[DFT-r2SCAN] diamond cubic Si (space group No. 227), pair made of a substitutional As atom and a substitutional C atom, charge -1, C3v symmetry, local vibrational mode: the only one, 2-fold degenerate: harmonic vibrational frequency shift on substituting ¹³C for the defect's ¹²C = -24.7 1/cm
[DFT-PBEsol] fcc Cu(111) / Al4-terminated Pnma Al3Ni(011) junction, listed bottom to top, common cell with 20:2 surface unit cells, peak strain 2.1%, successive crystals' close-packed directions rotated 7° (remark: the same calculation in r2SCAN missed its lab check; an idealized interface): work of adhesion between lower Cu and upper Al₃Ni = 2.76 J/m2
[DD-RSH-CAM] cubic Y₂O₃, W at an interstitial site (remark: a lower state may be missing; this method missed its lab check on levels): E_ZPL (electron capture, initial charge +4) = 4.04 eV, relaxation energy E_rel (electron capture, initial charge +4) = 1.32 eV, average vibrational quantum for electron capture by a centre of charge +4 = 62 meV, S (Huang–Rhys, lower bound) for e⁻ capture at q = +4 = 21.4, classical energy barrier to non-radiative electron capture by the defect in charge state +4 = 1.39 eV, PL peak position for radiative electron capture by the +4 charge state = 2.71 eV
[r2SCAN+rVV10] Gd,Ta co-doped antipolar orthorhombic Pbca Hf₀.₅Zr₀.₅O₂ with 6.25% Gd and 6.25% Ta on the cation sites, cell and ions relaxed to zero stress, single Hf₁₄Zr₁₄Gd₂Ta₂O₆₄ SQS cell: average effective coordination number of Gd = 6.8, average first-shell bond length of Gd = 2.291 Å, average effective coordination number of Hf = 6.8, average first-shell bond length of Hf = 2.136 Å, average effective coordination number of Zr = 6.8, average first-shell bond length of Zr = 2.148 Å
[DFT-r2SCAN] α-quartz SiO₂ (space group No. 154), Pd-on-Si substitution, total magnetic moment 2 μB for q = 0 and 1 μB for q = -1, metastable configuration at q = -1 (remark: the spin is unsure; a lower state was found; such energies were too low in their lab check): vertical photoluminescence energy for electron capture at charge 0 = 3.14 eV, vertical photoionization energy for electron emission from charge state -1 = 5.23 eV, Eem for hole capture at q = -1 (vertical, if radiative) = 1.37 eV, E_opt (vertical), hole photoionization to the valence band from charge 0 = 3.46 eV
[r2SCAN on HSE06 geometries] zinc-blende GaAs (space group No. 216), pair made of a vacancy on the Ga sublattice and H at an interstitial site, charge 0, spin 1, about Cs symmetry, nucleus: As with 4 Ga at 2.45 to 2.48 Å, 4.08 Å from the atom with the most spin, mean of 2 alike (remark: the ground state is unsure; the isotropic part lacks core polarization; in a test radical the isotropic part was over 25% off the all-electron value): Fermi contact hyperfine constant of ⁷⁵As = 14.3 MHz, axial component T of the As-75 hyperfine tensor (A∥ = a_iso + 2T) = 8.64 MHz
[PBE0-D3(BJ)//ωB97X-D3(BJ)] gaseous TaHCl, name: chlorohydridotantalum (remark: the doublet is spin-contaminated, so the true gap may differ much; a ground state's spin is unsure): electronic energy of the S = 1/2 state relative to the S = 3/2 state = 0.27 eV
[a mean-field microkinetic model on rev-vdW-DF2 (worse than guessing on published processes)] thermal ALD of Al3Ta on Al-terminated Al3Ta(110) from Ta((CH3)3CN)(N(CH3)2)3, then AlH3(N(CH3)3), doses: 10 Pa for 2 s then 100 Pa for 10 s, with 5 s purges (remark: this model missed its lab check; growth from the precursor alone may be false; the model has no sink for the precursor's carbon, so any that stays limits growth; some by-products' volatility is assumed; saturation is unsure, as dense layers rebuild the surface; the cycles deposit an excess of the co-reactant's metal, with solid AlN favoured; the co-reactant alone keeps depositing its own metal): net number of Al atoms deposited per unit area per cycle at 200 °C = 770 atoms/nm², net number of Ta atoms deposited per unit area per cycle at 200 °C = 0.00 atoms/nm²
[transition-state theory on rev-vdW-DF2//r2SCAN+rVV10 (no better than guessing on published processes)] W(110) (bare) against a-Si₃N₄ terminated by NH₂ at 4.3 per nm² and NH at 4.3 per nm², initial uptake of MoCl5 after the inhibitor 3-hexyne (100 Pa; a full layer wherever it stays), 10 Pa precursor partial pressure (remark: this method missed its lab check on sticking probabilities; first steps on ideal surfaces, not a film's selectivity; one patch of a glass that a learned potential made; the limits are for a further step that takes 1 s or no time; the slab has a lower form; this approach missed its lab check on selectivity; uptake on Si3N4 may be too high; uptake on W(110) is rough): lower limit of log10 of the uptake-rate ratio W(110)/Si₃N₄ at 250 °C = -19.0, lower limit of log10 of the uptake-rate ratio W(110)/Si₃N₄ at 400 °C = -18.2, lower limit of log10 of the uptake-rate ratio W(110)/Si₃N₄ at 550 °C = -18.2, upper limit of log10 of the uptake rate on W(110) over that on Si₃N₄ at 250 °C = -11.7, upper limit of log10 of the uptake rate on W(110) over that on Si₃N₄ at 400 °C = -9.6, upper limit of log10 of the uptake rate on W(110) over that on Si₃N₄ at 550 °C = -7.7
[r2SCAN+rVV10 on rescaled r2SCAN geometries] intermetallic Al₃Sc (space group No. 221), one O atom captured by the Sc monovacancy (remark: not checked against measurements): log₁₀(N_vac/N_host) for a trapped O fraction of 0.5 at T = 100 °C = -4.0, log₁₀(N_vac/N_host) for a trapped O fraction of 0.5 at T = 400 °C = -2.5, log₁₀(N_vac/N_host) for a trapped O fraction of 0.5 at T = 800 °C = -1.8
[LAK + Landauer transport] grain-boundary H in fcc Cu (Σ13 symmetric tilt, plane (320), axis [001]), at interstitial sites, 1.45 atoms nm⁻² of solute (remark: the same calculation in r2SCAN missed its lab check on pure metals' clean boundaries; may not be converged): solute contribution to the specific grain boundary resistance = 0.022 fΩ m², resistance-area product = 0.142 fΩ m², mean electron reflectivity = 14.1 %, Landauer–Büttiker conductance per unit area = 0.9978 ×10¹⁵ S/m²
[DFT-r2SCAN] CuAu-type In₀.₅Ga₀.₅As, C-on-As substitution, In and Ga in alternate (001) planes (the real alloy is mostly random), charge -1, atom: In with 1 C at 2.26 Å and 3 As at 2.66 to 2.69 Å, 2.3 Å from the defect: ground-state Bader charge of In = 0.82 e, Bader charge difference Δq of In (defective minus pristine crystal) = 0.11 e
[transition-state theory on optB88-vdW//r2SCAN+rVV10] OH-terminated amorphous TiO₂ (4.1 OH nm⁻²), bis(ethylcyclopentadienyl)ruthenium adsorbed on a full inhibitor layer of 3-hexyne (bound by hexyne + H* → C6H11*; 2.7 per nm²), less one molecule per cell,, 1.46 nm² periodic slab, gas held at 10 Pa (remark: not checked against measurements; one patch of a glass that a learned potential made; with estimated vibrations): log10 θ_mol,eq (fractional, non-reactive) at 250 °C = -1.9
[transition-state theory on rev-vdW-DF2//r2SCAN+rVV10] bare Mo(110), reaction [CH3O3S]* + Mo(CO)6 → [CH3O3S]Mo(CO)5* + CO at a full inhibitor layer of methanesulfonic acid (bound by MeSO3H → CH3SO3* + ½ H2; 5.9 per nm²), 1.54 nm² cell, gas at 10 Pa (remark: not checked against measurements; with estimated vibrations): Arrhenius activation energy of the reaction from the adsorbed state at 250 °C = 1.29 eV, log10 of the forward rate constant from the adsorbed state (s⁻¹) at 250 °C = -3.5, log10(k_−1/s⁻¹) for the reverse step at 250 °C = 5.4, lg of the reactive collision probability at the surface at 250 °C = -17.3
[RPBE] interfacial oxygen interstitial in coincidence-matched CoSi₂(111)/Ru(0001) with the CoSi₂ slab terminated by Si, area per solute 0.86 nm², surface cell ratio 7:13, relative rotation 5.2°, residual Ru strain 2% / 2% (remark: the same calculation in r2SCAN missed its lab check; an idealized interface, with no sites tried inside the Ru; the conductor would break within itself first): Rice-Wang change in work of separation per solute atom, solute on the Ru fracture surface (negative if embrittling) = -1.36 eV
[PBEsol ΔSCF on HSE06 geometries] HfO₂/SiO₂/Si(001) stack with Al doping in the dielectric, mean line of the regular O atoms inside the amorphous SiO2 on the channel's lower face in a stack (remark: one small model of the interface; includes this model's interface dipole): binding energy of the oxygen 1s core level with respect to the top of the silicon valence band, calibrated on one measured line = 532.49 eV
[rev-vdW-DF2] Ru(cyclo[CCHCHCHCHCH])(chd) adsorbed on Ru/Si-terminated CsCl-type RuSi(110), chd: 1,3-cyclohexadiene: minimum bond length from adsorbed-species ruthenium to surface silicon = 2.34 Å, shortest Ru_ads–Ru_surf distance = 2.71 Å, minimum bond length from adsorbed-species carbon to surface ruthenium = 2.24 Å, r_max(Ru–C), adsorbate-internal bonds = 2.21 Å, maximum C–C bond distance in the adsorbate = 1.54 Å
[scalar-relativistic MP2] an isolated pair of neutral Co and Te atoms, lowest electronic state found, classical scattering by the repulsive part of the potential, by centre-of-mass energy (remark: not checked against measurements; less sure, as one determinant describes the pair poorly): diffusion cross section at 100 eV = 4.30 Å²
[B3LYP-D4/C-PCM] the third transition state in the aqueous cleavage of the Si-H bond of Si(SiH3)(NH2)(OH)-H (a cluster model of silicon with nitrogen) by F⁻, 3 further explicit waters, etchant at 1 mol/L, associative path; at this point: Si-O forms: Si–H_LG distance (LG: leaving group) = 1.481 Å, imaginary frequency magnitude = 130 1/cm, forming Si–O bond distance = 2.522 Å, forming bond–leaving group bond angle = 73 °
[PBEsol on HSE06 geometries] N-incorporated SiO₂ on Si(001), model's 3 Si atoms bonded to two N and two O in the amorphous SiO2 in a stack (remark: atoms' shifts narrowly missed their lab check; one small model of the interface; the frozen core made Si's shifts 12% too large in test molecules; includes this model's interface dipole): mean initial-state Si 2p BE shift vs. the mean line inside the Si = 1.62 eV, minimum initial-state Si 2p core-level shift relative to the mean line inside the Si = 1.43 eV, Si 2p ΔBE_max (initial state, vs. Si-interior mean) = 1.89 eV
[LAK on r2SCAN geometries] underdense amorphous InGaZnO₄ of density 4.75 g/cm³, H atom (neighbours Ga at 1.62 Å (which has 3 O), Zn at 1.88 Å (3 O); nearest O at 2.55 and 2.59 Å) at an O vacancy holding two H (charge 0; as two H on metals; the missing O was bonded to 2 In, 1 Ga and 1 Zn; nearest metals In at 2.0 Å, Ga at 2.3 Å, In at 2.5 Å, Zn at 2.5 Å and Zn at 3.4 Å) (remark: such values missed their lab check, which had only other elements; a learned potential made the glass): ²H quadrupolar coupling constant (C_Q) = 0.070 MHz, electric-field-gradient (EFG) asymmetry η = 0.19
[DFT-r2SCAN] amorphous In-Ga-Zn oxide (In:Ga:Zn = 1:1:2), In atom (bonded to 6 O; 3.55 Å from the defect) at an O vacancy holding two H (charge +2; as one H on metal and a hydroxyl; the missing O was bonded to 2 In and 2 Zn; nearest metals In at 2.0 Å, Zn at 2.5 Å, In at 2.8 Å, Zn at 3.1 Å and Zn at 3.5 Å) (remark: such values missed their lab check, which had only other elements; a learned potential made the glass): indium-115 quadrupolar coupling C_Q = -179 MHz, electric-field-gradient (EFG) asymmetry η = 0.83
[harmonic transition-state theory on r2SCAN+rVV10//rev-vdW-DF2] reaction N(CH3)2* + N2H4* → HN(CH3)2* + NH2NH* on Mo/N-terminated β-Mo2N(001) (remark: the same calculation in rev-vdW-DF2 missed its lab check on barriers): log10 of the reverse rate coefficient in s⁻¹ per surface site at 300 °C, for unit coverages of the reacting species = 8.0
[r2SCAN+rVV10] one Mo atom adsorbed on two W monolayers grown pseudomorphically on Ta(110) (remark: this method missed its lab check on metal adatoms; the added element's arrangement is assumed): E_ads (vs. isolated atom, negative = bound) = -5.088 eV
[ωB97M-V//r2SCAN+rVV10] amorphous Al2O3 with 7.2 OH per nm², H2O adsorbed on a full inhibitor layer of acetic acid (bound by AcOH + OH* → C2H3O2* + H2O; 5.4 per nm²), 1.11 nm² cell (remark: r2SCAN+rVV10 missed its lab check on layers' densities and losses; one patch of a glass that a learned potential made; the slab has a lower form): molecular adsorption energy (negative if bound) = -0.95 eV
[PBE0-D3(BJ)//ωB97X-D3(BJ)] exchange reaction Co(CH₂CHCH₂)(CO)₃(g) + Zn(C₂H₅)₂(g) → Co(C₂H₅)(CO)₃(g) + Zn(CH₂CHCH₂)(C₂H₅)(g) (remark: not checked against measurements): ΔH_rxn at 298 K = 78.1 kJ/mol
[RPBE at r2SCAN's lattice] monoclinic HfO2 (space group P21/c), interstitial N next to interstitial N, charge +4, Ci symmetry: N–O separation averaged over 2 neighbouring O atoms around the defect's other N atom = 1.425 Å, average N–O bond length over 2 bonds to one of the two N atoms in the defect = 1.425 Å
[RPBE] Cu_Ni substitutional defect at the (101) twin boundary in MnP-type NiSi, Γ = 1/1.01 atoms/nm² (remark: not checked against measurements): solute binding energy at the most stable site relative to a substitutional site in bulk NiSi, negative if bound = -0.43 eV
[B3LYP-D4/C-PCM] the intermediate in the aqueous cleavage of the Si-N bond of Si(OPO(OH)2)(OH)2-NHSiH3 (a cluster model of nitride in phosphoric acid) by HF with H3O⁺, 3 further explicit waters, etchant at 1 mol/L, its parts already together, associative path; at this point: adduct: Si–N_LG distance (LG: leaving group) = 1.980 Å, silicon–fluorine distance in the new bond = 1.686 Å, angle of the new bond relative to the bond to the leaving group = 179 °
[r2SCAN-D4//ωB97X-D3(BJ)] gaseous W(C6H6)2, name: bis(benzene)tungsten (remark: not checked against measurements): first vertical ionization energy = 5.19 eV, IE_ad = 5.25 eV
[rev-vdW-DF2] reaction Ti(NH2)CpCl3* → TiCpCl3* + NH2* on N/Ti-terminated TiN(100) (remark: this method missed its lab check): forward barrier Ea,fwd, referenced to the adsorbed reactant = 1.38 eV
[DFT-PBEsol] rutile-type TiO₂ incorporating 1 Mg on the Ti sublattice and 1 Mg in the interstices per 16 formula units, lowest-energy config. found, zero-stress cell, s.g. Cm, ideal-rutile axes a ≤ b, monodomain, const. strain, 0 K (remark: the same calculation in r2SCAN+rVV10 missed its lab check; the rutile cell can't hold a distortion that may lower it; undoped rutile TiO2 comes out much too soft): dielectric constant along c between fields of ±1 MV/cm = 89.3, field-induced polarization at 1 MV/cm along the c axis = 7.82 μC/cm2, charged energy density for a c-axis field of 1 MV/cm = 3.90 J/cm³